DFT-r2SCAN gives D019 Ti3Ga (P63/mmc) a root-mean-square band velocity at EF of 2.52 10⁵ m/s, an intraband plasma frequency for a-axis polarisation of 1.96 eV, an ωp (E ∥ b) of 1.96 eV and a plasma frequency for light polarized along c of 3.16 eV.
DFT-r2SCAN predicts that triclinic SrAs2P (P-1, #2) (temperature: 300) has a fractional four-phonon contribution to the inverse lifetime of heat-carrying phonons at 300 K from Boltzmann transport theory at the r2SCAN level of 8.8 % and a cutoff MFP giving half of the total lattice thermal conductivity at 300 K by the BTE with the r2SCAN meta-GGA of 27.4 nm.